AgTlTe [Cmcm]; WC (remark: doubtful: the gap is so narrow that the bands may be inverted); CBM effective mass: 0.08 mₑ
NaIn2Br3 [Immm]; LDA; CBM effective mass: 0.41 mₑ
Mg3Zn4S5Se2 [R3m]; r2SCAN; CBM effective mass: 0.21 mₑ
PbMgCd2Zn2Se6 [Cm]; r2SCAN; CBM effective mass: 0.32 mₑ
In2GaAlSb2P2 [P1]; WC; CBM effective mass: 0.05 mₑ
Li2AgBiCl6 [R3]; PBEsol+D3(BJ); CBM effective mass: 0.78 mₑ
Mg2PbSnTe4 [P2/m]; TASK; CBM effective mass: 0.22 mₑ
CdSrICl3 [R3m]; TASK; CBM effective mass: 0.84 mₑ
LiCdAlS3 [Cm]; r2SCAN+SOC; CBM effective mass: 0.30 mₑ
La2YScO6 [R3]; r2SCAN (remark: doubtful); CBM effective mass: 1.68 mₑ
B4N3P [Cm]; r2SCAN-L; CBM effective mass: 0.38 mₑ
Pb3HgSe2Te2 [R3m]; r2SCAN; CBM effective mass: 0.21 mₑ
CuGa2S3Br [Cm]; PBEsol; CBM effective mass: 0.21 mₑ
RbKNaP [P6_3mc]; r2SCAN; CBM effective mass: 0.17 mₑ
Li2BrClF8 [P-4]; r2SCAN; CBM effective mass: 3.92 mₑ
RbAsTe2 [R3m]; PBEsol+D3(BJ); CBM effective mass: 0.12 mₑ